tetragonal CuTaSi (space group P4/nmm, tetragonal), (111) facet
functional: r²SCAN
surface energy γ: 1.88 J/m²

Rb2BrCl5 (space group R-3m), (01-15) surface
functional: r2SCAN+rVV10
surface energy γ: 0.26 J/m²

orthorhombic Ga2Se3 (gallium(III) selenide) (space group Cmc21, orthorhombic), (130) facet
functional: r2SCAN+rVV10
surface energy γ: 0.43 J/m²

orthorhombic CoReGd (space group Imma, orthorhombic), (011) facet
functional: r²SCAN
surface energy γ: 2.14 J/m²

tetragonal Na3PSe4 (sodium tetraselenophosphate) (space group P-421c, tetragonal), (100) facet
functional: r2SCAN+rVV10
surface energy γ: 0.38 J/m²

tetragonal ordered ZnSe0.5S0.5 (space group P-4m2, tetragonal), (110) facet
functional: r²SCAN
surface energy γ: 0.66 J/m²

triclinic BiOF2 (space group P-1, triclinic), (211) facet
functional: r2SCAN+rVV10
remark: may be polar
surface energy γ: 0.47 J/m²

hexagonal InRhZr (space group P-62m, hexagonal), (10-11) facet
functional: r²SCAN
surface energy γ: 1.58 J/m²

cubic FeMn (space group Pm-3m, cubic), (210) facet
functional: r²SCAN
surface energy γ: 2.25 J/m²

cubic TaBaO3 (space group Pm-3m, cubic), (100) facet, another cut of the same face
functional: r²SCAN
surface energy γ: 1.37 J/m²

rhombohedral ordered K2SnSbBr0.5Cl0.5 (space group R3m, rhombohedral), (11-20) facet
functional: r2SCAN+rVV10
surface energy γ: 0.46 J/m²

rhombohedral Re3C (space group R-3c, rhombohedral), (10-14) facet
functional: r²SCAN
surface energy γ: 2.65 J/m²